We ran r²SCAN+rVV10 on a (10-10) slab of Cs3F2Cl (No. 164) (11.4 Å thick) and found that its surface energy is 0.44 J m-2. When Bi6TeO12 (No. 148) is calculated with MS-PBEl (remark: doubtful: it includes the strain energy of another functional's geometry), the formation energy is -1.06 eV atom⁻¹.